Calculated properties

PBE predicts that CaCd2S3 (Cmmm) (remark: doubtful: it includes the strain energy of another functional's geometry) has a formation energy from the elements of -0.75 eV atom⁻¹. LDA predicts that GaNaSeTe (P4mm) has a formation energy from the elements of -0.40 eV atom⁻¹. SevenNet-0 (machine-learned potential) gives BiNaO2 (R-3m) a formation energy from the elements of -1.35 eV atom⁻¹. MACE-MPA-0 (machine-learned potential) gives BaCuHfO4 (I4mm) a formation energy from the elements of -2.42 eV atom⁻¹. PBEsol predicts that HgFeAl4Se8 (F-43m) has a formation energy from the elements of -0.62 eV atom⁻¹. LDA predicts that CGe5Sn2 (P3m1) has a formation energy from the elements of 0.49 eV atom⁻¹. rev-vdW-DF2 gives SSe5Ti3 (P3m1) a formation energy from the elements of -1.21 eV atom⁻¹. PET-OMAD-S (machine-learned potential) predicts that L10 PdPt (P4/mmm) has a formation energy from the elements of -0.04 eV atom⁻¹. PBEsol gives Al4As3 (R-3m) a formation energy from the elements of -0.17 eV atom⁻¹. r2SCAN gives CNNb2 (Imma) a formation energy from the elements of -0.97 eV atom⁻¹. SevenNet-l3i5 (machine-learned potential) gives C2VZr (P4/nmm) a formation energy from the elements of -0.50 eV atom⁻¹. LDA gives Ge2Pb3Si (P3m1) a formation energy from the elements of 0.27 eV atom⁻¹. PET-OMat-S (machine-learned potential) predicts that IrNiRu (I4mm) has a formation energy from the elements of 0.05 eV atom⁻¹. PET-OMat-S (machine-learned potential) predicts that Co10Fe3Pd (P3m1) has a formation energy from the elements of 0.06 eV atom⁻¹. MACE-MPA-0 (machine-learned potential) predicts that ordered Ga0.75Al0.25N (Amm2) has a formation energy from the elements of -0.76 eV atom⁻¹. MACE-MPA-0 (machine-learned potential) predicts that HfO6Sr2Zr (P4/mbm) has a formation energy from the elements of -3.47 eV atom⁻¹. PBEsol predicts that ordered Ta0.5Nb0.5C (Pmm2) has a formation energy from the elements of -0.23 eV atom⁻¹. PBEsol predicts that CPdSi (F-43m) has a formation energy from the elements of 1.09 eV atom⁻¹. PET-MAD-S 1.6 (machine-learned potential) gives SnMoSe4 (P3m1) (remark: doubtful: it includes the strain energy of another functional's geometry) a formation energy from the elements of -0.36 eV atom⁻¹. r2SCAN gives B8CaMg (Pmn21) (remark: doubtful: it includes the strain energy of another functional's geometry) a formation energy from the elements of -0.25 eV atom⁻¹. PBE+D3(BJ) gives NbScSe4 (P-6m2) a formation energy from the elements of -0.93 eV atom⁻¹. WC predicts that SrCaZrTiO6 (F-43m) (remark: doubtful: it includes the strain energy of another functional's geometry) has a formation energy from the elements of -3.35 eV atom⁻¹. PBE predicts that Mn3Pd5Sn2 (R-3m) has a formation energy from the elements of -0.34 eV atom⁻¹. r2SCAN gives CdCu2O6Sn3 (P4mm) (remark: doubtful: it includes the strain energy of another functional's geometry) a formation energy from the elements of -1.00 eV atom⁻¹.